Calculated properties

Compound  Theory  Remark  Result
a-Sb<sub>15</sub>Te<sub>85</sub> (at.%)  r2SCAN+D3  a learned potential made the glass  formation energy 0.0613 eV/atom
a-(SiO<sub>2</sub>)<sub>0.561</sub>(Bi<sub>2</sub>O<sub>3</sub>)<sub>0.273</sub>(La<sub>2</sub>O<sub>3</sub>)<sub>0.165</sub>  r2SCAN+rVV10  a learned potential made the glass  density 5.934 g/cm³; Young's modulus 59.6 GPa; mean coordination of the cations 5.14; mean bond length 2.169 Å; formation energy -2.61 eV/atom